Simulation summary

Task: estimate the r2SCAN ΔSCF on HSE06 geometries result for a Si atom (bonded to 4 O at 1.61 to 1.64 Å; 2.8 Å from the defect's centre; 5.1 Å into the amorphous SiO2 from the interface) at an O vacancy (charge +2; 4.0 Å into the amorphous SiO2 from the interface) in a stack of SiO<sub>2</sub> layer on the 4H-SiC(11-20) surface (remark: atoms' shifts narrowly missed their lab check; one small model of the interface; the frozen core made Si's shifts 12% too large in test molecules).
Answer: core-level Si 2p binding-energy shift (relative to the same atom without the defect) 1.26 eV

Task: estimate the PBE0-D3(BJ)//ωB97X-D3(BJ) result for the gas-phase ion-pair formation e⁻ + GaMe(OMe)2 → Ga(OMe)2⁺ + CH3⁻ + e⁻ (remark: not checked against measurements).
Answer: thermochemical threshold energy at 0 K 10.64 eV